Calculations on the point defect S_P in Sn2Ag3Si3P6 (I-43m) with r²SCAN with HSE06 band edges yield a no. of unpaired electrons for defect charge +1 of 0.00, a no. of unpaired electrons for defect charge 0 of 1 and a no. of unpaired electrons for defect charge -1 of 0.00.
Calculations on N on O's site in BaMg3(CO3)4 (R32) (site 9e at 0.59 0 0.5) with r²SCAN with HSE06 band edges yield a no. of unpaired electrons for defect charge +1 of 0.00, a no. of unpaired electrons for defect charge 0 of 1 and a no. of unpaired electrons for defect charge -1 of 0.00.
Calculations on the point defect Eu_Ba in mazorite (barium phosphate) (3a position with (x, y, z) = (0, 0, 0)) with r²SCAN with HSE06 band edges yield a no. of unpaired electrons for defect charge +1 of 6 and a no. of unpaired electrons for defect charge 0 of 7.
With r²SCAN with HSE06 band edges, we obtain for the point defect Li_Nb in ilmenite-type lithium niobate (R-3) (remark: further charges may be stable) a no. of unpaired electrons for defect charge +4 of 2, a no. of unpaired electrons for defect charge +3 of 1, a no. of unpaired electrons for defect charge +2 of 0.00, a no. of unpaired electrons for defect charge +1 of 1, a no. of unpaired electrons for defect charge 0 of 0.00 and a no. of unpaired electrons for defect charge -4 of 0.00.
With r²SCAN with HSE06 band edges, we obtain for the point defect Va_Al in dicalcium aluminate (Fmmm) (at (x, y, z) = (0.32, 0, 0), Wyckoff 8g) a no. of unpaired electrons for defect charge -2 of 1 and a no. of unpaired electrons for defect charge -3 of 0.00.
Calculations on the point defect N_S in magnesium sulfide (R3m) (3a position with (x, y, z) = (0, 0, 0.08)) with r²SCAN with HSE06 band edges yield a no. of unpaired electrons for defect charge +3 of 0.00, a no. of unpaired electrons for defect charge +2 of 1, a no. of unpaired electrons for defect charge +1 of 0.00, a no. of unpaired electrons for defect charge 0 of 1 and a no. of unpaired electrons for defect charge -1 of 0.00.
Calculations on the point defect O_i in Cd4OS3 (Pmn21) with r²SCAN with HSE06 band edges yield a no. of unpaired electrons for defect charge +1 of 1 and a no. of unpaired electrons for defect charge 0 of 0.00.
With r²SCAN with HSE06 band edges, we obtain for the point defect F_O in Hf3GeO8 (P-43m) (Wyck. 4e, frac. coords [0.7, 0.7, 0.7]) a no. of unpaired electrons for defect charge +1 of 0.00 and a no. of unpaired electrons for defect charge 0 of 1.
With r²SCAN with HSE06 band edges, we obtain for the point defect Li_Ca in collinsite (Ca2Mg(PO4)2·2H2O) (remark: further charges may be stable) a no. of unpaired electrons for defect charge 0 of 1 and a no. of unpaired electrons for defect charge -1 of 0.00.
Calculations on the point defect Va_La in lanthanum oxyselenide (P-3m1) with r²SCAN with HSE06 band edges yield a no. of unpaired electrons for defect charge +1 of 0.00, a no. of unpaired electrons for defect charge -2 of 1 and a no. of unpaired electrons for defect charge -3 of 0.00.
Calculations on the point defect Va_Sb in FeSbSe (P21/c) with r²SCAN with HSE06 band edges (remark: further charges may be stable) yield a no. of unpaired electrons for defect charge +2 of 3, a no. of unpaired electrons for defect charge 0 of 1 and a no. of unpaired electrons for defect charge -2 of 3.
With r²SCAN with HSE06 band edges, we obtain for the point defect Va_Si in MgSiAsP (Cc) (remark: further charges may be stable) a no. of unpaired electrons for defect charge +2 of 0.00, a no. of unpaired electrons for defect charge +1 of 1, a no. of unpaired electrons for defect charge 0 of 0.00 and a no. of unpaired electrons for defect charge -2 of 0.00.
With r²SCAN with HSE06 band edges, we obtain for the point defect Va_Ca in baghdadite (ZrCa3Si2O9) (Wyck. 4e, frac. coords [0.36, 0.08, 0.39]) a no. of unpaired electrons for defect charge -2 of 0.00.
With r²SCAN with HSE06 band edges, we obtain for S vacancy in Zn4BeS5 (I-4m2) (site 2c at 0 0.5 0.25) a no. of unpaired electrons for defect charge +2 of 0.00, a no. of unpaired electrons for defect charge 0 of 0.00, a no. of unpaired electrons for defect charge -1 of 1 and a no. of unpaired electrons for defect charge -2 of 0.00.
Calculations on the point defect Cu_Ga in Ga3Cu3Te4Se2 (C2) (crystallographic site 4c, frac. coords. [0.21, 0.99, 0.47]) with r²SCAN+rVV10 with HSE06 band edges yield a no. of unpaired electrons for defect charge -1 of 1 and a no. of unpaired electrons for defect charge -2 of 0.00.
With r²SCAN with HSE06 band edges, we obtain for the point defect F_i in ordered Ga0.5Al0.5F3 (R-3) a no. of unpaired electrons for defect charge +1 of 0.00, a no. of unpaired electrons for defect charge 0 of 1 and a no. of unpaired electrons for defect charge -1 of 0.00.